Computed values

formula, system, theory, remark, "vertical optical emission energy, defect to valence band, charge -1 before capture [eV]"
m-HfO₂, "Liᵢ–Ti_Hf center, net spin 1 μB at charge 0 and 2 μB at charge -1", r2SCAN meta-GGA, the host also self-traps holes; such energies were too low in their lab check, 3.28